* the gas-phase dissociation dmp → CH2NMe2 + C2H4, parent molecule: 3-dimethylaminopropyl radical: CCSD(T)//ωB97X-D3(BJ) (remark: not checked against measurements) bond dissociation energy at 0 K 0.61 eV
* gas-phase dissociation GaMe3(PMe3) → GaMe2(PMe3) + CH3: PBE0-D3(BJ)//ωB97X-D3(BJ) (remark: not checked against measurements) bond dissociation energy at 0 K 3.13 eV